Simulation summary

Compound & Case & Method & Remark & Result \\
\hline
low-density amorphous InGaZnO4 (5.53 g/cm³) & O atom (bonded to 1 In and 2 Ga; 3.13 Å from the defect) at an O vacancy holding two H (charge 0; as two H on metals; the missing O was bonded to 3 In and 1 Ga; nearest metals Ga at 1.9 Å, In at 2.3 Å, In at 2.4 Å, In at 2.8 Å and Zn at 3.3 Å) & DFT-r2SCAN & such values missed their lab check; a learned potential made the glass; includes a lasting rearrangement of the glass & ¹⁷O quadrupolar coupling constant C_Q 4.21 MHz; quadrupolar asymmetry 0.69 \\
amorphous oxide with a metal composition of In:Ga:Zn = 10:1:1 & O atom (bonded to 2 In, 1 Ga and 1 Zn; to 3 In and 1 Ga without the defect; 4.00 Å from the defect) at interstitial H (charge +1; as a hydroxyl; nearest metals Zn at 2.5 Å, In at 2.7 Å, In at 2.8 Å, In at 2.8 Å and In at 3.4 Å) & DFT-r2SCAN & such values missed their lab check; a learned potential made the glass & ¹⁷O quadrupolar coupling constant C_Q 3.03 MHz; quadrupolar asymmetry 0.45 \\
amorphous Ga-Zn oxide (Ga:Zn = 2:1) & O atom (bonded to 2 Ga; to 3 Ga without the defect; 3.73 Å from the defect) at interstitial H (charge -1; as a hydroxyl; nearest metals Zn at 2.3 Å, Ga at 2.4 Å, Ga at 2.5 Å, Zn at 2.6 Å and Ga at 3.3 Å) & LAK on r2SCAN geometries & such values missed their lab check; a learned potential made the glass; it may ionize in a larger cell; metals trap two of the electrons & ¹⁷O quadrupolar coupling constant C_Q 5.86 MHz \\
amorphous In-Zn oxide (In:Zn = 2:1) & O atom (bonded to 1 In and 2 Zn; to 2 In and 2 Zn without the defect; 2.26 Å from the defect) at interstitial H (charge -1; as a hydroxyl; nearest metals Zn at 2.3 Å, In at 2.5 Å, In at 2.7 Å, In at 2.8 Å and In at 2.9 Å) & DFT-r2SCAN & such values missed their lab check; a learned potential made the glass; it may ionize in a larger cell; metals trap two of the electrons, and in HSE06 such forms are almost never as stable as charge +1 & ¹⁷O quadrupolar coupling constant C_Q 4.37 MHz; quadrupolar asymmetry 0.36 \\
amorphous Ga-Zn oxide (Ga:Zn = 5:1) & O atom (bonded to 3 Ga at 1.88 to 1.95 Å), defect-free, quenched sample 3 & LAK on r2SCAN geometries & such values missed their lab check; a learned potential made the glass & ¹⁷O quadrupolar coupling constant C_Q 4.26 MHz \\
amorphous oxide with a metal composition of In:Ga:Zn = 2:3:1 & O atom (bonded to 2 In, 1 Ga and 1 Zn; 3.67 Å from the defect) at interstitial H (charge -1; as a hydroxyl; nearest metals Ga at 2.3 Å, Zn at 2.5 Å, In at 2.6 Å, Ga at 3.1 Å and In at 3.1 Å) & DFT-r2SCAN & such values missed their lab check; a learned potential made the glass; metals trap two of the electrons, and in HSE06 such forms are almost never as stable as charge +1; includes a lasting rearrangement of the glass & ¹⁷O quadrupolar coupling constant C_Q 2.66 MHz; quadrupolar asymmetry 0.68 \\
amorphous In-Ga-Zn oxide (In:Ga:Zn = 1:3:6) & O atom (bonded to 2 Ga and 2 Zn; to 1 Ga and 2 Zn without the defect; 2.69 Å from the defect) at an O vacancy (charge +2; the missing O was bonded to 1 Ga and 3 Zn; nearest metals Zn at 2.0 Å, Zn at 2.0 Å, Ga at 2.2 Å, Zn at 2.8 Å and Ga at 3.0 Å) & LAK on r2SCAN geometries & such values missed their lab check; a learned potential made the glass; includes a lasting rearrangement of the glass & ¹⁷O quadrupolar coupling constant C_Q 2.26 MHz \\
amorphous In-Ga-Zn oxide (In:Ga:Zn = 5:1:6) & O atom (bonded to 2 In and 2 Zn; 2.64 Å from the defect) at an O vacancy (charge +2; the missing O was bonded to 1 In and 3 Zn; nearest metals Zn at 2.2 Å, In at 2.3 Å, Zn at 2.3 Å, Zn at 2.9 Å and Zn at 3.7 Å) & HSE06 on r2SCAN geometries & such values missed their lab check; a learned potential made the glass; includes a lasting rearrangement of the glass & ¹⁷O quadrupolar coupling constant C_Q 2.99 MHz \\
amorphous oxide with a metal composition of In:Ga:Zn = 3:1:1 & O atom (bonded to 3 In; 3.96 Å from the defect) at interstitial H (charge -1; as H on metal; nearest metals In at 1.9 Å, In at 2.0 Å, Zn at 2.7 Å, Ga at 2.9 Å and In at 3.4 Å) & LAK on r2SCAN geometries & such values missed their lab check; a learned potential made the glass; usually not the lowest form at this charge & ¹⁷O quadrupolar coupling constant C_Q 5.05 MHz \\
amorphous indium-zinc oxide (1:5 In:Zn) & O atom (neighbours Zn at 1.90 Å (which has 3 O), Zn at 1.92 Å (3 O), Zn at 1.98 Å (4 O), Zn at 2.01 Å (4 O); 3.5 Å from the defect) at an O vacancy holding one H (charge +1; as H on metal; the missing O was bonded to 1 In and 3 Zn; nearest metals In at 2.0 Å, Zn at 2.1 Å, Zn at 2.3 Å, Zn at 3.1 Å and Zn at 3.2 Å) & LAK on r2SCAN geometries & such values missed their lab check; a learned potential made the glass & ¹⁷O quadrupolar coupling constant C_Q -1.95 MHz; quadrupolar asymmetry 0.40 \\
amorphous gallium-zinc oxide (1:1 Ga:Zn) & O atom (bonded to 1 Ga and 3 Zn; 3.77 Å from the defect) at interstitial H (charge -1; as a hydroxyl; nearest metals Ga at 2.4 Å, Zn at 2.5 Å, Zn at 2.5 Å, Ga at 2.8 Å and Ga at 3.0 Å) & HSE06 on r2SCAN geometries & such values missed their lab check; a learned potential made the glass; metals trap two of the electrons & ¹⁷O quadrupolar coupling constant C_Q -1.73 MHz \\
amorphous In-Ga-Zn oxide (In:Ga:Zn = 3:2:1) & O atom (bonded to 3 In and 1 Zn; 3.34 Å from the defect) at an O vacancy holding one H (charge -1; as H on metal; the missing O was bonded to 4 In; nearest metals In at 1.9 Å, In at 2.1 Å, In at 2.4 Å, In at 2.9 Å and Ga at 3.5 Å) & LAK on r2SCAN geometries & such values missed their lab check; a learned potential made the glass; it may ionize in a larger cell; metals trap two of the electrons, and in HSE06 such forms are almost never as stable as charge +1 & ¹⁷O quadrupolar coupling constant C_Q 0.89 MHz \\
amorphous indium-gallium oxide (2:1 In:Ga) & O atom (bonded to 2 In and 1 Ga; 3.57 Å from the defect) at an O vacancy (charge +2; the missing O was bonded to 4 In; nearest metals In at 2.2 Å, In at 2.4 Å, In at 2.6 Å, In at 2.7 Å and In at 3.5 Å) & DFT-r2SCAN & such values missed their lab check; a learned potential made the glass & ¹⁷O quadrupolar coupling constant C_Q 5.53 MHz; quadrupolar asymmetry 0.36 \\
amorphous In-Ga oxide (In:Ga = 1:5) & O atom (bonded to 1 In and 2 Ga; 3.81 Å from the defect) at an O vacancy holding one H (charge +1; as H on metal; the missing O was bonded to 3 Ga; nearest metals Ga at 1.8 Å, Ga at 1.9 Å, Ga at 2.2 Å, Ga at 3.6 Å and Ga at 3.8 Å) & LAK on r2SCAN geometries & such values missed their lab check; a learned potential made the glass & ¹⁷O quadrupolar coupling constant C_Q 4.49 MHz \\
amorphous oxide with a metal composition of In:Ga:Zn = 2:1:3 & O atom (bonded to 2 Ga and 1 Zn; 3.63 Å from the defect) at an O vacancy (charge +2; the missing O was bonded to 1 Ga and 3 Zn; nearest metals Zn at 2.2 Å, Ga at 2.2 Å, Zn at 2.2 Å, Zn at 2.6 Å and Ga at 3.2 Å) & DFT-r2SCAN & such values missed their lab check; a learned potential made the glass; includes a lasting rearrangement of the glass & ¹⁷O quadrupolar coupling constant C_Q 4.80 MHz; quadrupolar asymmetry 0.69 \\
amorphous gallium-zinc oxide (1:5 Ga:Zn) & O atom (bonded to 1 Ga and 2 Zn; 1.89 Å from the defect) at interstitial H (charge +1; as a hydroxyl; nearest metals Zn at 2.4 Å, Zn at 2.6 Å, Zn at 3.1 Å, Ga at 3.1 Å and Zn at 3.1 Å) & DFT-r2SCAN & such values missed their lab check; a learned potential made the glass & ¹⁷O quadrupolar coupling constant C_Q 3.26 MHz; quadrupolar asymmetry 0.32 \\
In2O3 (amorphous) & O atom (bonded to 4 In; 3.51 Å from the defect) at interstitial H (charge -1; as H on metal; nearest metals In at 2.1 Å, In at 2.2 Å, In at 2.4 Å, In at 2.5 Å and In at 3.2 Å) & HSE06 on r2SCAN geometries & such values missed their lab check; a learned potential made the glass; usually not the lowest form at this charge; includes a lasting rearrangement of the glass & ¹⁷O quadrupolar coupling constant C_Q -1.90 MHz \\
Ga2O3 (amorphous) & O atom (bonded to 3 Ga; 3.39 Å from the defect) at an O vacancy with one H 2.3 Å away (charge -1; as H on metal; the missing O was bonded to 3 Ga; the metals nearest to the vacant site are Ga at 1.0 Å, Ga at 1.7 Å, Ga at 3.0 Å, Ga at 3.5 Å and Ga at 3.6 Å) & HSE06 on r2SCAN geometries & such values missed their lab check; a learned potential made the glass; metals trap two of the electrons; includes a lasting rearrangement of the glass; the sign means little, as η is near 1 & ¹⁷O quadrupolar coupling constant C_Q 6.15 MHz \\
amorphous oxide with a metal composition of In:Ga:Zn = 5:1:3 & O atom (bonded to 4 In and 1 Zn at 2.03 to 2.49 Å), quenched sample no. 6, free of defects & LAK on r2SCAN geometries & such values missed their lab check; a learned potential made the glass & ¹⁷O quadrupolar coupling constant C_Q -2.15 MHz \\
amorphous oxide with a metal composition of In:Ga:Zn = 1:1:2 & O atom (bonded to 1 In, 1 Ga and 1 Zn; 3.08 Å from the defect) at interstitial H (charge -1; as a hydroxyl; nearest metals Zn at 2.4 Å, Zn at 2.4 Å, Zn at 2.5 Å, Zn at 2.8 Å and In at 2.9 Å) & LAK on r2SCAN geometries & such values missed their lab check; a learned potential made the glass; it may ionize in a larger cell; metals trap two of the electrons, and in HSE06 such forms are almost never as stable as charge +1; includes a lasting rearrangement of the glass & ¹⁷O quadrupolar coupling constant C_Q 4.59 MHz \\
amorphous indium-gallium oxide (1:2 In:Ga) & O atom (bonded to 2 In and 1 Ga; 3.30 Å from the defect) at an O vacancy (charge +2; the missing O was bonded to 1 In and 2 Ga; nearest metals Ga at 2.0 Å, Ga at 2.3 Å, In at 2.5 Å, Ga at 2.9 Å and Ga at 3.1 Å) & HSE06 on r2SCAN geometries & such values missed their lab check; a learned potential made the glass & ¹⁷O quadrupolar coupling constant C_Q 4.48 MHz \\
amorphous indium-zinc oxide (1:2 In:Zn) & O atom (bonded to 2 In and 2 Zn; to 2 In and 1 Zn without the defect; 3.90 Å from the defect) at interstitial H (charge -1; as H on metal; nearest metals Zn at 1.6 Å, In at 1.8 Å, Zn at 2.3 Å, Zn at 3.3 Å and In at 3.4 Å) & DFT-r2SCAN & such values missed their lab check; a learned potential made the glass; usually not the lowest form at this charge & ¹⁷O quadrupolar coupling constant C_Q 3.08 MHz; quadrupolar asymmetry 0.73 \\
amorphous indium-zinc oxide (1:1 In:Zn) & O atom (bonded to 2 In and 2 Zn; 3.26 Å from the defect) at interstitial H (charge -1; as H on metal; nearest metals Zn at 1.6 Å, In at 2.0 Å, Zn at 2.4 Å, Zn at 2.7 Å and Zn at 3.1 Å) & DFT-r2SCAN & such values missed their lab check; a learned potential made the glass; usually not the lowest form at this charge; includes a lasting rearrangement of the glass & ¹⁷O quadrupolar coupling constant C_Q 2.10 MHz; quadrupolar asymmetry 0.24 \\
amorphous indium-gallium oxide (3:1 In:Ga) & O atom (of a hydroxyl; neighbours In at 2.19 Å (which has 6 O), In at 2.24 Å (6 O), In at 2.48 Å (6 O); H at 0.979 Å; 0.98 Å from the defect) at interstitial H (charge +1; as a hydroxyl; nearest metals In at 2.5 Å, In at 2.7 Å, In at 2.9 Å, In at 3.0 Å and In at 3.1 Å) & HSE06 on r2SCAN geometries & such values missed their lab check; a learned potential made the glass & ¹⁷O quadrupolar coupling constant C_Q -5.73 MHz; quadrupolar asymmetry 0.65 \\
amorphous oxide with a metal composition of In:Ga:Zn = 1:4:1 & O atom (bonded to 2 Ga and 2 Zn; 2.70 Å from the defect) at interstitial H (charge -1; as H on metal; nearest metals Ga at 1.7 Å, Zn at 1.9 Å, Ga at 2.5 Å, Ga at 2.6 Å and Ga at 3.2 Å) & HSE06 on r2SCAN geometries & such values missed their lab check; a learned potential made the glass; usually not the lowest form at this charge & ¹⁷O quadrupolar coupling constant C_Q -4.01 MHz \\
amorphous In-Ga oxide (In:Ga = 1:1) & O atom (bonded to 1 In and 3 Ga; 2.51 Å from the defect) at an O vacancy holding two H (charge 0; as two H on metals; the missing O was bonded to 2 In and 2 Ga; nearest metals Ga at 2.2 Å, Ga at 2.2 Å, In at 2.3 Å, In at 2.8 Å and In at 3.4 Å) & LAK on r2SCAN geometries & such values missed their lab check; a learned potential made the glass & ¹⁷O quadrupolar coupling constant C_Q 2.21 MHz \\
amorphous oxide with a metal composition of In:Ga:Zn = 3:1:2 & O atom (bonded to 1 In, 2 Ga and 2 Zn; to 1 In, 2 Ga and 1 Zn without the defect; 3.44 Å from the defect) at an O vacancy with one H 3.3 Å away (charge -1; as H on metal; the missing O was bonded to 3 In and 1 Zn; the metals nearest to the vacant site are In at 1.7 Å, In at 2.1 Å, In at 2.5 Å, In at 2.7 Å and Zn at 3.7 Å) & LAK on r2SCAN geometries & such values missed their lab check; a learned potential made the glass; it may ionize in a larger cell; metals trap two of the electrons, and in HSE06 such forms are almost never as stable as charge +1 & ¹⁷O quadrupolar coupling constant C_Q 3.06 MHz \\
amorphous gallium-zinc oxide (1:2 Ga:Zn) & O atom (bonded to 1 Ga and 3 Zn; 2.87 Å from the defect) at an O vacancy holding two H (charge 0; as two H on metals; the missing O was bonded to 1 Ga and 3 Zn; nearest metals Ga at 1.8 Å, Zn at 2.1 Å, Zn at 2.2 Å, Zn at 3.1 Å and Zn at 3.2 Å) & LAK on r2SCAN geometries & such values missed their lab check; a learned potential made the glass; includes a lasting rearrangement of the glass & ¹⁷O quadrupolar coupling constant C_Q -2.87 MHz \\
amorphous In-Zn oxide (In:Zn = 5:1) & O atom (bonded to 4 In; to 3 In without the defect; 3.68 Å from the defect) at an O vacancy with one H 2.8 Å away (charge -1; as H on metal; the missing O was bonded to 3 In; the metals nearest to the vacant site are In at 1.5 Å, In at 1.9 Å, In at 2.3 Å, In at 2.8 Å and In at 3.4 Å) & LAK on r2SCAN geometries & such values missed their lab check; a learned potential made the glass; metals trap two of the electrons, and in HSE06 such forms are almost never as stable as charge +1 & ¹⁷O quadrupolar coupling constant C_Q 3.90 MHz \\
amorphous oxide with a metal composition of In:Ga:Zn = 1:3:2 & O atom (bonded to 2 In and 1 Ga; 2.73 Å from the defect) at an O vacancy (charge 0; the missing O was bonded to 2 In and 1 Ga; nearest metals In at 1.3 Å, In at 1.8 Å, Ga at 2.9 Å, Zn at 3.3 Å and Zn at 3.5 Å) & LAK on r2SCAN geometries & such values missed their lab check; a learned potential made the glass & ¹⁷O quadrupolar coupling constant C_Q 2.60 MHz \\